Calculated properties

Compound, Symmetry, System, Theory, Remark, Result
intermetallic W3Fe, Cmmm, -, GGA-PBEsol, -, lowest optical phonon at the zone centre (negative if imaginary) 82.64 cm⁻¹
Sr2Mg2SiGe, Pmc2_1, -, r²SCAN, -, highest zone-centre vibration of the computed cell 270.2 cm⁻¹; energy of mixing from SrMgSi and SrMgGe in the Pnma structure 0.027 meV/atom
orthorhombic tridymite (SiO2), C2221, -1% biaxial strain in the (100) plane, rigid-ion Morse (force field), -, "energy relative to the unstrained cell 0.858 meV/atom; mean in-plane stress, positive in tension -0.852 GPa"
antiperovskite Rb3AuO, Pm-3m, -, GGA-PBEsol, -, lowest optical phonon at the zone centre (negative if imaginary) 26.16 cm⁻¹
intermetallic CaScCu2Pb2, P-3m1, +0.5% biaxial strain in the (0001) plane, SevenNet-0 (machine-learned potential), -, lowest optical phonon at the zone centre (negative if imaginary) 48.65 cm⁻¹
intermetallic Mg4IrCu, I422, -, HISS, -, calculated band gap 0.00 eV
intermetallic Al3Zn2Sn, P4/mmm, -, optB86b-vdW, doubtful: it includes the strain energy of another functional's geometry, energy of formation 0.11 eV/atom
intermetallic LuRuSn, P4/nmm, -, GGA-PBEsol, -, bulk modulus 97 GPa
SrAgTeCl, P4/nmm, -, r²SCAN, -, mean electron mass 0.25 m_e
2H-YCuO2, P6_3/mmc, -, AM05, -, calculated smallest direct gap 2.717 eV
ordered Ga0.75Al0.25N, I-42m, -, HSE06+BSE, -, refractive index at 589 nm with excitons 2.353
YTi2N3 (yttrium titanium nitride), I4/mmm, at 6 GPa, r²SCAN, without LO-TO splitting, top optical phonon 627 cm-1
AuCuGa2O4 (gold copper gallium oxide), P-6m2, -, HSE, without LO-TO splitting, top optical phonon 750 cm-1
GaAlTe2Se, Cm, -, HISS, -, calculated band gap 0.93 eV
Be4SO3, Amm2, +2% biaxial strain in the (001) plane, GGA-PBEsol, -, static permittivity 9.5
In2Ga2N3As, Pmm2, +1.2% biaxial strain in the (010) plane, DFT-LDA, -, volume 15.8 Å³/atom